PBEsol predicts that hexagonal Cu2OSe [No. 187] has a net moment of 0.04 μB/atom. PBE gives rock-salt CrN [Fm-3m] (-2% uniaxial strain along [111]) (remark: not the ground state) a net moment of 1.23 μB/atom. PBE+D3(BJ) gives trigonal copper aluminum tin oxide CuAl2SnO6 [No. 164] a net moment of 0.12 μB/atom. rVV10 predicts that tetragonal manganese silver nitride Mn3AgN [No. 115] has a net moment of 0.00 μB/atom. PBEsol gives monoclinic Mn6PtNi5 intermetallic [No. 10] a net moment of 2.19 μB/atom. r2SCAN+rVV10 predicts that monoclinic titanium platinum telluride TiPtTe4 [No. 10] has a net moment of 0.04 μB/atom. HSEsol gives tetragonal manganese chromium oxide MnCr2O4 [No. 109] (under biaxial strain of -1.5% in the (100) plane) a net moment of 0.00 μB/atom. As measured, unstrained MnCr2O4 (phase not stated) has a saturation moment per atom of 0.171 μB (4.2 K, measured at 10 kOe). revPBE gives orthorhombic Mn2PtNi5 intermetallic [No. 47] a net moment of 1.16 μB/atom.